1. wurtzite AlN, Cr_Al center, charge +1, spin 1, about C3v symmetry, nucleus: N with 1 Cr at 1.86 Å and 3 Al at 1.93 to 1.94 Å, 1.86 Å from the atom with the most spin, mean of 3 alike: DD-PBE0 on HSE06 geometries ¹⁴N isotropic hyperfine coupling constant -3.94 MHz, ¹⁴N anisotropic hyperfine constant b (A∥ = a + 2b) -1.17 MHz, e²Qq/h (¹⁴N) 0.71 MHz, site spin magnetisation (Voronoi-cell integration) -0.015 electrons
2. diamond-cubic Ge (Fd-3m), Ga on Ge's site next to N on Ge's site, at the measured lattice, charge -1, spin 1/2, about C3v symmetry, nucleus: N with 3 Ge at 2.08 Å and 1 Ga at 2.14 Å, part of the defect, 2.08 Å from the atom with the most spin: HSE06 (remark: the cell is far too small for this state; sensitive to the k-mesh) ¹⁴N isotropic hyperfine coupling constant 153 MHz, ¹⁴N anisotropic hyperfine constant b (A∥ = a + 2b) 1.28 MHz, e²Qq/h (¹⁴N) -1.37 MHz, asymmetry parameter η 0.00, site spin magnetisation (Voronoi-cell integration) 0.066 electrons, PAW-sphere s spin population of the atom 0.046 electrons
3. rutile SnO2, N_O-N_O complex, charge +2, spin 1, about C1 symmetry, nucleus: N with 1 N at 1.28 Å and 3 Sn at 2.24 to 2.41 Å, part of the defect, 1.28 Å from the atom with the most spin: PBEsol on HSE06 geometries ¹⁴N isotropic hyperfine coupling constant 5.93 MHz, ¹⁴N anisotropic hyperfine constant b (A∥ = a + 2b) 10.2 MHz, e²Qq/h (¹⁴N) 1.04 MHz, site spin magnetisation (Voronoi-cell integration) 0.697 electrons
4. wurtzite GaN, V_Ga-Be_Ga complex, charge -1, spin 3/2, about C1 symmetry, nucleus: N with 1 Be at 1.76 Å and 2 Ga at 1.93 Å, with the most spin: DD-PBE0 on HSE06 geometries ¹⁴N isotropic hyperfine coupling constant 9.44 MHz, ¹⁴N anisotropic hyperfine constant b (A∥ = a + 2b) 12.8 MHz, e²Qq/h (¹⁴N) 4.33 MHz, site spin magnetisation (Voronoi-cell integration) 0.846 electrons
5. h-BN (P63/mmc), Al on B's site next to Al on B's site, at the measured lattice, charge +1, spin 1/2, about C2 symmetry, nucleus: N with 1 B at 1.41 Å and 2 Al at 1.80 Å, with the most spin: r²SCAN on HSE06 geometries (remark: in a test radical the isotropic part was over 25% off the all-electron value) ¹⁴N isotropic hyperfine coupling constant 38.2 MHz, ¹⁴N anisotropic hyperfine constant b (A∥ = a + 2b) 32.9 MHz
6. β-Si3N4 (P63/m), P_Si-Mg_Si complex, charge 0, spin 1/2, about C1 symmetry, nucleus: N with 2 Si at 1.74 Å and 1 Mg at 2.00 Å, with the most spin: HSE06 ¹⁴N isotropic hyperfine coupling constant 24.0 MHz, ¹⁴N anisotropic hyperfine constant b (A∥ = a + 2b) 36.0 MHz, e²Qq/h (¹⁴N) 5.03 MHz, asymmetry parameter η 0.70, site spin magnetisation (Voronoi-cell integration) 0.747 electrons, PAW-sphere s spin population of the atom 0.018 electrons
7. sapphire (Al2O3), Cu_i-N_O complex, charge +1, spin 1/2, about C1 symmetry, nucleus: N with 4 Al at 1.88 to 2.00 Å and 1 Cu at 1.90 Å, part of the defect, 1.9 Å from the atom with the most spin: DD-PBE0 on HSE06 geometries ¹⁴N isotropic hyperfine coupling constant 14.2 MHz, ¹⁴N anisotropic hyperfine constant b (A∥ = a + 2b) 8.11 MHz, e²Qq/h (¹⁴N) 1.72 MHz, site spin magnetisation (Voronoi-cell integration) 0.143 electrons
8. m-ZrO2, N_O-Hf_Zr complex, charge 0, spin 1/2, on the O site with 3 Zr at a mean 2.09 Å, about C1 symmetry, nucleus: N with 1 Hf at 2.11 Å and 2 Zr at 2.12 to 2.20 Å, part of the defect and with the most spin: HSE06 (remark: this charge is never the stable one) ¹⁴N isotropic hyperfine coupling constant 15.9 MHz, ¹⁴N anisotropic hyperfine constant b (A∥ = a + 2b) 36.0 MHz, e²Qq/h (¹⁴N) 6.58 MHz, asymmetry parameter η 0.06, site spin magnetisation (Voronoi-cell integration) 0.851 electrons, PAW-sphere s spin population of the atom 0.016 electrons